Calculated properties

## AlN, uniaxially strained by +2% along [0001]
PBE results
hole mass (harmonic mean over directions): 0.737 m_e
energy relative to the unstrained cell: 4.252 meV/atom
uniaxial stress, positive in tension: 6.561 GPa

## cubic Si3N4, (001)-plane biaxial strain: +1%, cell clamped out of plane
HSE06@PBE results
calculated smallest direct gap: 4.509 eV
lab value: unstrained Si3N4 (c (cubic), Fd-3m): band gap = 4.8 eV

## AuSn2 (Fm-3m), fixed IrSn2 cell
PBE results
density of states within about 0.2 eV of the Fermi level: 0.468 states/eV per atom
mean Fermi velocity: 9.889 10⁵ m/s

## MoV3Se8 (C2/m)
r²SCAN results
density of states within about 0.4 eV of the Fermi level: 0.410 states/eV per atom
spin polarisation near the Fermi level: 63.87 %
largest spin moment on one atom: 1.743 μB

## Ti2PN (P4/mmm)
PET-OMat-S (machine-learned potential) results
energy of formation: -1.0 eV per atom

## ZrCl4 (P2/c), under biaxial strain of -2.4% in the (001) plane
PBE+D3(BJ) results
calculated band gap: 3.5 eV

## YScAlN3 (Imm2)
PBEsol results
volume: 11 Å³ per atom

## HfTi3O8 (P-4m2)
MACE-MPA-0 (machine-learned potential) results
volume: 12 Å³ per atom

## Ba2LaNbO6 (C2/m), +2% biaxial strain in the (100) plane, other dimensions held
PBE results
mean distance to the nearest neighbour: 2.224 Å
shortest distance from Ba to its first shell of neighbours: 2.802 Å
longest distance from Ba to its first shell of neighbours: 2.903 Å

## CuAgCr2Ti2S8 (Imm2)
LDA results
largest spin moment on one atom: 2.595 μB

## HfSe2, two-dimensional crystal
HSEsol results
ionization potential: 6.2 eV

## TmYAg2 (Fm-3m), under biaxial strain of -1.5% in the (111) plane
PW91 results
density of states within about 0.2 eV of the Fermi level: 3.494 states/eV per atom
mean Fermi velocity: 1.067 10⁵ m/s
spin polarisation near the Fermi level: -81.56 %
largest spin moment on one atom: 1.280 μB

## Ce2HfO6 (P-3m1)
PBEsol results
volume: 12 Å³ per atom

## RbBaI3 (Pnma), fixed RbPbI3 cell
B3LYP results
calculated smallest direct gap: 4.674 eV

## Pt8GeSi3 (P2/m), (001)-plane biaxial strain: +1%, cell clamped out of plane
PBEsol results
density of states within about 0.4 eV of the Fermi level: 0.272 states/eV per atom
energy relative to the unstrained cell: 4.884 meV/atom
mean in-plane stress, positive in tension: 4.857 GPa

## AgCuAl (P3m1), uniaxially strained by -2.4% along [0001]
PBEsol results
mean transverse strain: 0.786 %